Sr6ZrO8 (space group Fm-3m), sodium substituting for strontium (NaSr) | the study of a defect (r2SCAN, against HSE06's band edges, with one trapped carrier's self-interaction removed) | defect formation enthalpy at mid-gap E_F under the growth conditions most favourable to the defect: -0.31 eV